Simulation summary

Crystal & Symmetry & System & Functional & Remark & Result & lab value \\
\hline
BaMg2P2 & P-3m1 & +2.25% biaxial strain in the (0001) plane & WC & - & hole eff. mass (directional harmonic avg.) 0.326 mₑ; strain energy 8.223 meV/atom; average in-plane stress (tensile positive) 2.368 GPa & - \\
HfGeSi4N8 & I-4 & - & PBE0 & - & computed bandgap 4.4 eV & - \\
Li₄Mg & C2/m, monoclinic & - & MACE-MPA-0 (machine-learned potential) & - & volume per atom 20 Å^3/atom & - \\
antifluorite sodium monosulfide & - & ε_biax = -0.5% in the (001) plane & DFT (LDA) & - & computed minimum direct band gap 2.237 eV & - \\
NaPb₃ & P4/mmm, tetragonal & ε_biax = -2.25% in the (110) plane & DFT (LDA) & doubtful & density of states within about 0.2 eV of the Fermi energy 0.463 states/eV per atom; ⟨vF⟩ 6.120 10⁵ m/s; strain energy 2.737 meV/atom; average in-plane stress (tensile positive) -1.218 GPa & - \\
Ni2NCl & P3m1 & - & PET-OMat-S (machine-learned potential) & - & formation energy from the elements 0.0 eV per atom & - \\
YSc₂In₃N₆ & I4mm, tetragonal & - & DFT-r2SCAN & doubtful & hole eff. mass (directional harmonic avg.) 0.675 mₑ & - \\
Hg₂STe & P3m1, trigonal & under uniaxial strain of -1% in the [0001] direction & Stillinger-Weber (force field) & without LO-TO splitting & highest phonon wavenumber at q = 0 (without LO–TO splitting) 329 cm-1 & - \\
rock-salt zirconium(IV) carbide & Fm3̄m, cubic & - & r2SCAN+rVV10 & - & density of states within about 0.2 eV of the Fermi energy 0.134 states/eV per atom; polycrystalline shear modulus in the Voigt-Reuss-Hill approximation 174.8 GPa; VRH-averaged elastic modulus E 419.8 GPa; elastic modulus C11 486.2 GPa; elastic modulus C12 107.8 GPa; elastic modulus C44 165.8 GPa & shear modulus = 164.5 GPa, Young's modulus = 400 GPa (298 K), C11 = 472 GPa (rock salt, single crystal), C12 = 98.7 GPa (single crystal, 298 K, carbon-deficient, ZrC0.89 to ZrC0.94), C44 = 159.3 GPa (cubic, single crystal, 298 K) \\
skutterudite NiSb₃ & - & - & DFT-r2SCAN & - & density of states within about 0.4 eV of the Fermi energy 0.477 states/eV per atom & - \\
Cd3BN3 & P4/mmm & +1% uniaxial strain along [100] & DFT-PBEsol & - & density of states within about 0.2 eV of the Fermi energy 0.081 states/eV per atom; strain energy 0.601 meV/atom; uniaxial stress (+ tensile, − compressive) 1.475 GPa & - \\
NiAg & P6̄m2, hexagonal & - & revPBE & - & volume per atom 15 Å^3/atom & - \\
yttrium orthochromite (YCrO₃) & R3̄c, rhombohedral & ε_biax = -1.5% in the (0001) plane & DFT (LDA) & - & net magnetic moment μ 0.0 Bohr magnetons per atom & - \\
InTe & - & sheet & DFT-PBEsol & - & ionization potential (IP) 5.5 eV & - \\
CaMgW₂S₈ & I4̄, tetragonal & - & PET-OMAD-S (machine-learned potential) & - & volume per atom 22 Å^3/atom & - \\
ScYO₃ & R3c, rhombohedral & under uniaxial strain of -1.5% in the [0001] direction & DFT-r2SCAN & - & volume per atom 13 Å^3/atom & - \\
BiNbTe₄ & Imma, orthorhombic & - & optB88-vdW & - & volume per atom 35 Å^3/atom & - \\
Ni3Si & Pm-3m & on the lattice of Ni3Ge & DFT-PBE & - & mean nearest-neighbour (NN) spacing 2.530 Å; average Si-site bond length (12 nearest neighbors) 2.530 Å & - \\
Ga3P2As & P3m1 & - & DFT-PBEsol & - & hole eff. mass (directional harmonic avg.) 0.163 mₑ & - \\
La₂RuAlO₆ & P4/mmm, tetragonal & - & DFT-PBE & - & density of states within about 0.2 eV of the Fermi energy 0.291 states/eV per atom; spin polarization around the Fermi energy -24.19 %; highest spin magnetic moment among all atomic sites 0.515 μ_B & - \\
L12 PtNi₃ & Pm3̄m, cubic & - & MACE-MPA-0 (machine-learned potential) & - & polycrystalline shear modulus in the Voigt-Reuss-Hill approximation 92.86 GPa; VRH-averaged elastic modulus E 243.2 GPa; elastic modulus C11 292.3 GPa; elastic modulus C12 172.9 GPa; elastic modulus C44 124.9 GPa; Poisson's ratio νH in the Hill approximation 0.309 & - \\
BaNi2As2O8 & R-3 & - & PW91 & doubtful & electron band mass 4.14 mₑ & - \\
Cr₂HfCN₂ & P3m1, trigonal & - & MACE-MPA-0 (machine-learned potential) & - & incompressibility 171 GPa & - \\
HfTaO4 & P21/c & - & MACE-MPA-0 (machine-learned potential) & - & formation energy from the elements -3.2 eV per atom & - \\